Computed values

Pb2FeVO6 (Cm) by r²SCAN+U → net magnetic moment μ 0.00 μB per atom
AgBi2S3Br (P21/m) by HSE06 with spin-orbit coupling → calculated energy band gap 1.07 eV
KBaAu4 (P6/mmm), species: O2 by r2SCAN → negative of the reaction energy for O₂ uptake 6.80 eV per molecule, first-step O₂ uptake by mass 1.2 %
ZrScPCl₂ (P3m1) by r²SCAN+rVV10 → formation energy -1.99 eV per atom
KSbBr₂F₂ (P2/c) by r²SCAN+rVV10 → mass per unit volume 3.78 g/cm³, energy above the lowest-energy combination of other phases 55 meV atom⁻¹, cohesion energy 3.32 eV per atom
silver zinc gallium selenide AgZn₂GaSe₄ (I4̄2m) by r2SCAN → mass per unit volume 5.45 g/cm³, energy above the lowest-energy combination of other phases 9 meV atom⁻¹, cohesion energy 3.03 eV per atom
ScCl₃O₆ (R32) by r2SCAN → net magnetic moment μ 0.00 μB per atom
NOF (Pmn21) by rev-vdW-DF2 → mass per unit volume 1.85 g/cm³, energy above the lowest-energy combination of other phases -34 meV atom⁻¹ [experimental value: NOF (solid): density = 1.719 g/cm³]